First-principles data

With r2SCAN, we obtain for MnCoIrSn (space group F-43m) a saturation magnetisation μ_0M_s of 1.02 T and a P(EF) of 53 %.